CuY2Mg2 (1 0 0) (space group #72), 6.4 Å thick film by DFT (PBEsol) → vacuum work function 2.89 eV
PtSSe (space group P-3m1), neutral Se-on-S antisite, 24-atom cell, from the pure elements by PET-OMat-S (machine-learned potential) (remark: doubtful: it includes the strain energy of another functional's geometry) → formation energy -0.03 eV
ordered In0.5Ga0.5S (space group #11) by DFT (PBEsol) → effective mass of electrons 0.36 mₑ
CuAgF6 (10-10) (space group #148), 4.5 Å thick film by hybrid DFT (HSE06) → calculated minimum vertical band gap 2.287 eV, highest spin moment of any atom 0.035 μB
ordered Hf0.8Ti0.2Zn (1 1 0) (space group #123), 9.1 Å thick film by DFT (PBEsol) → vacuum work function 4.28 eV
Cs2AgBiCl6 (space group I4/m), (100) surface, 3.8 Å film by DFT (PBEsol) → calculated VBM–CBM gap 0.00 eV; vs experiment: bulk Cs2AgBiCl6 (Fm-3m): band gap = 2.8 eV (indirect)
Ru3RhAl4 (space group I4/mmm), (100) surface, 10.5 Å film by DFT (LDA) (remark: doubtful: it includes the strain energy of another functional's geometry) → surface energy 2.79 J m⁻²
Sc6Ag5Bi (space group C2/m), Nb substituting for Sc (next to 6 Ag, 2 Bi and 6 Sc), 1 in 12 by DFT (PBEsol) → D(E) averaged from about 0.4 eV below to about 0.4 eV above EF 0.941 states/eV per atom